Within r2SCAN+rVV10 with HSE06 band edges, ZnTe(110) [F-43m] on Mg2PN3(100) [Cmc21] is found to have a ΔEv (film relative to the substrate) of 0.0303 eV and a ΔEc (film relative to the substrate) of -3.09 eV. Pnnm CaBr2(010) on P42/mnm SnO2(110) was studied in r2SCAN+rVV10 with HSE06 band edges, where its ΔEv (film relative to the substrate) equals 1.12 eV and its ΔEc (film relative to the substrate) equals 4.15 eV.